DFT results

Ba6Pt2PdAu in #146, neutral vacancy on the barium sublattice (site 2 of 2), supercell size: 30 atoms; r²SCAN; mean outward relaxation of the nearest neighbours around the defect: -0.612 Å; maximum host-atom displacement: 2.399 Å